We ran vdW-DF2 on Pt(MeCp)Me3 adsorbed on Ru(0001), with a quarter layer of O in hcp hollows (2×2) (undissociated, 0.99 molecules/nm²) (remark: not checked against measurements; partly dissociated, with a bond stretched by over 18%) and found that its adsorption energy, negative when adsorption is favourable is -0.33 eV.
When (CH3)2NNH2 on Cl-precovered Mo(110) (8.0 Cl/nm²) (in-plane cell area 1.12 nm²) is calculated with r2SCAN+rVV10//rev-vdW-DF2 (remark: the same calculation in rev-vdW-DF2 missed its lab check on clean surfaces; the layer rearranges into a higher form than its reference, and a lower one may exist), the surface binding energy of the adsorbate, Eb (negative if bound) is -0.47 eV and the change in adsorbate binding energy from the clean surface (positive = weakened, negative = strengthened) is 1.50 eV.